At the DFT (r2SCAN) level, MgMoRu2 (Fm-3m) shows an imaginary part of the interband dielectric function at 3 eV of 30 and an imaginary part of the interband dielectric function at 5 eV of 10.

According to r2SCAN+rVV10 shifted to the HSE06 gap, K3MnSc3Se8 (R-3m) has a zero-frequency electronic refractive index of 2.78, an electronic part of the relative permittivity (ε_el) of 7.71, a n at 589 nm of 2.73, a Δn(λ → ∞) of 0.515, a birefringence Δn at 589 nm of 0.273 and an E_onset (direct absorption, α = 1/μm) of 0.76 eV.

At the r2SCAN+rVV10 level, BaSrRh2Ge2 (P4mm) shows an imaginary part of the interband dielectric function at 0.5 eV of 30, an imaginary part of the interband dielectric function at 0.75 eV of 21, an imaginary part of the interband dielectric function at 1 eV of 25, an imaginary part of the interband dielectric function at 1.25 eV of 14, an imaginary part of the interband dielectric function at 1.5 eV of 17 and an imaginary part of the interband dielectric function at 2 eV of 12.

At the DFT (r2SCAN) level, Nb6MoRh (Pm-3) shows a ΔE_f of -0.14 eV atom⁻¹.